First-principles data

[PBEsol on r²SCAN+rVV10 geometries] Pca2_1 HfO2 (001) slab in vacuum (4 cation layers), polar axis along c, bare slab, optimized in-plane lattice constants, areas and face labels from the as-cut cell and its polarization (remark: not checked against measurements): parent bulk phase energy with the monoclinic (P21/c) bulk set to zero = 60.0 meV per cation